Within r2SCAN+SOC, a neutral Se-on-S antisite (site 2 of 3) in Cd5S3SeTe (Cm) (30-atom cell, from the pure elements) (remark: doubtful: it includes the strain energy of another functional's geometry) is found to have a defect formation energy of 0.2 eV.
V<sub>Bi</sub><sup>0</sup> (site 3 of 3) in nevskite (BiSe) (P-3m1) (simulation box of 36 atoms) was studied in PBE+D3(BJ), where its mean outward shift of the defect site's first shell of neighbours equals 0.035 Å and its largest shift of a host atom equals 0.214 Å.
TiNbP<sub>2</sub>(100) (Imm2) (8.3 Å slab) was studied in PBE, where its work function equals 4.5 eV.
α-GeTe(11-20) (R3m) (10.4 Å slab) was studied in PBEsol, where its computed band gap equals 0.5 eV. When bulk GeTe (R3m) is measured, the optical gap is 0.5 eV.
An ultrathin sheet of α-SnO (P4/nmm) (1L) was studied in SevenNet-l3i5 (machine-learned potential) (remark: doubtful: it includes the strain energy of another functional's geometry), where its energy of formation equals -1.2 eV per atom.
wurtzite AlAs(10-10) (13.9 Å slab) was studied in PBEsol, where its ionization potential equals 5.4 eV. Measurements on AlAs (F-43m) find an ionisation energy of 6 eV.
An ultrathin sheet of Nb<sub>2</sub>SeS<sub>3</sub>Br<sub>4</sub> (Cm) (2L) was studied in r2SCAN+D3(BJ), where its electron affinity equals 4.2 eV.
Within PBE+D3, an ultrathin sheet of ordered InSe<sub>0.5</sub>S<sub>0.5</sub> (P3m1) (4L) is found to have a mean electron mass of 0.17 electron masses.
Li<sub>i</sub><sup>0</sup> in clausthalite (PbSe) (32-site supercell, μ_Se at the Se-rich limit) was studied in LDA (remark: doubtful: it includes the strain energy of another functional's geometry), where its defect formation energy equals -1.3 eV.
Within PBE, ordered GaAl<sub>0.25</sub>In<sub>0.75</sub>O<sub>3</sub> (R3) is found to have an energy of mixing from GaAlO3 and GaInO3 in the R-3 structure of 26.20 meV/atom.
Within rVV10, I<sub>Se</sub> (next to 3 W) in TaWS<sub>2</sub>Se<sub>2</sub> (P3m1) (1 in every 8 substituted) (remark: doubtful: the cells may differ in a second way, such as a distortion that only some of them made, so their differences needn't come from the stated change) is found to have a density of states within about 0.4 eV of the Fermi level of 0.409 states/eV per atom.
HfVNiSi<sub>2</sub>(100) (I-4m2) (3.7 Å slab) was studied in PBEsol, where its surface energy equals 2.1 J/m².
ordered Mg<sub>0.5</sub>Cd<sub>0.5</sub>Se(11-20) (R3m) (4.3 Å slab) was studied in PET-MAD-S 1.6 (machine-learned potential), where its surface energy equals 0.4 J/m².
Sb<sub>Se</sub> (site 2 of 4) in Cd<sub>3</sub>Hg<sub>3</sub>S<sub>2</sub>Se<sub>4</sub> (P3m1) (dopant: Sb, 8.33%) was studied in r2SCAN, where its lattice constant a equals 4.301 Å, its lattice constant c equals 21.25 Å, its mean distance from the doped site to its 4 nearest neighbours equals 2.725 Å and its change in volume per atom equals 0.872 %.
CoNiCu (C2/m) was studied in PBEsol, where its volume equals 11 Å³ per atom.
Within PBE+D3(BJ), Ag4AlGa3O4Se4 (R3m) is found to have an energy of formation of -0.6 eV per atom.
Within vdW-DF2, Ta<sub>5</sub>NbN<sub>6</sub> (P-62m) is found to have a density of states within about 0.4 eV of the Fermi level of 0.115 states/eV per atom.
Within r2SCAN+D3(BJ), the (100) surface of SrAg2Si2 (I4/mmm) (4.4 Å film) (remark: doubtful: it includes the strain energy of another functional's geometry) is found to have a surface energy of 1.2 J/m².
Within PBE, Cd2SeSO8 (Pm) is found to have a lattice constant a of 4.994 Å, a lattice constant b of 6.613 Å and a lattice constant c of 5.014 Å.
Within PBE, Cs<sub>2</sub>AgCrCl<sub>6</sub> (P-3m1) is found to have a lattice constant a of 7.378 Å and a lattice constant c of 6.642 Å.
Within PBEsol, a (110) surface slab of HgSe (thickness t ≈ 9 Å) is found to have a lattice constant a of 4.346 Å, a lattice constant b of 6.146 Å, a mean distance to the nearest neighbour of 2.589 Å and a height between the outermost atoms of 6.929 Å.
V<sub>Ru</sub><sup>0</sup> in BaCuRuAs<sub>2</sub> (I-4m2) (25-atom cell, chemical potentials of the pure elements) was studied in RPBE (remark: doubtful: it includes the strain energy of another functional's geometry), where its defect formation energy equals 0.2 eV.
Within PBE, ordered YSc<sub>1.5</sub>AlIn<sub>0.5</sub>N<sub>4</sub> (Pmm2) is found to have a volume of 12 Å³ per atom.
GdFeO3-type YTiO<sub>3</sub>(100) (5.7 Å slab) was studied in PBE, where its net moment equals 0.2 μB per atom.